DFT results

Within PET-OMat-S (machine-learned potential), a neutral vacancy on the germanium sublattice (site 2 of 2) in K3AuGe4 (space group Pmmn, orthorhombic) (32-atom supercell, elemental reference states) is found to have a defect formation energy of 1.34 eV.
A neutral Pt vacancy in Pt2Si (space group Fmmm) (under +1.2% of biaxial strain in the (110) plane, 24-atom cell, Pt-rich) was studied in SevenNet-0 (machine-learned potential), where its defect formation energy equals 1.09 eV.
A neutral vacancy on the tellurium sublattice (next to 3 In and 3 Sb) in a sheet of InSbTe3 (20-atom supercell, elemental reference states) was studied in DFT-PBE (remark: doubtful: it includes the strain energy of another functional's geometry), where its defect formation energy equals 1.37 eV.
A neutral vacancy on the sodium sublattice (site 2 of 2) in NaO (space group P-62m, hexagonal) (sodium-rich, 36 atoms/cell) was studied in PET-OMat-S (machine-learned potential), where its defect formation energy equals 2.14 eV.
Within DFT-PBEsol, a neutral vacancy on the silicon sublattice (site 1 of 2) in ordered Hf0.5Zr0.5SiO4 (space group I-4m2, tetragonal) (36-atom supercell, elemental reference states) (remark: doubtful: it includes the strain energy of another functional's geometry) is found to have a defect formation energy of 14.76 eV.
Within SevenNet-0 (machine-learned potential), a neutral aluminum interstitial in Al3P2As (space group C222, orthorhombic) (24-atom supercell, elemental reference states) is found to have a defect formation energy of 1.97 eV.
Within DFT-PBEsol, a neutral zinc interstitial in Zn2Al5 (space group C2/m, monoclinic) (zinc-rich, 35 atoms/cell) (remark: doubtful: it includes the strain energy of another functional's geometry) is found to have a defect formation energy of 1.15 eV.
A neutral Pd vacancy in CoPdTe4 (space group P2/m) (24-atom cell, from the pure elements) was studied in RPBE (remark: doubtful: it includes the strain energy of another functional's geometry), where its defect formation energy equals 1.10 eV.
Within DFT-PBE, a neutral In vacancy (site 5 of 5) in In5AlAs6 (space group P3m1) (36-atom cell, from the pure elements) (remark: doubtful: it includes the strain energy of another functional's geometry) is found to have a defect formation energy of 2.59 eV.
A neutral Ni vacancy (next to 2 Fe, 8 Ni and 2 Os) in OsFeNi6 (space group C2/m) (32-atom cell, from the pure elements) was studied in DFT-r2SCAN (remark: doubtful: it includes the strain energy of another functional's geometry), where its defect formation energy equals 1.50 eV.
Within DFT-PBEsol, neutral interstitial fluorine in ordered Ge0.4Si0.6 (space group R-3m, rhombohedral) (silicon-rich, 30 atoms/cell) is found to have a defect formation energy of -1.78 eV.
A neutral Hg vacancy in LaHg2 (space group P6/mmm) (36-atom cell, Hg-rich) was studied in DFT-PBEsol, where its defect formation energy equals 1.43 eV.